DFT results

K2CuBr in Cmcm
functional: r2SCAN
lowest optical phonon at the zone centre (negative if imaginary): 23.50 cm⁻¹